With r2SCAN+D3(BJ), we obtain for bismuth incorporated on the selenium sublattice in Mo3 S6 Se2 W1 (Pmm2, #25) (1 of 4 replaced) an a-axis length of 3.199 Å, a lattice parameter b of 12.88 Å, a lattice parameter c of 5.548 Å, a mean distance between the dopant and its 3 nearest neighbours of 2.861 Å and a change in average atomic volume of 2.700 %.

With GGA-PBEsol, we obtain for cadmium incorporated on the gallium sublattice (site 1 of 3) in Ga1 In1 N2 (Cm, #8) (16.7% Cd-doped) an a-axis length of 12.54 Å, a lattice parameter b of 3.379 Å, a lattice parameter c of 8.051 Å, a mean distance between the dopant and its 4 nearest neighbours of 2.204 Å and a change in average atomic volume of 2.785 %.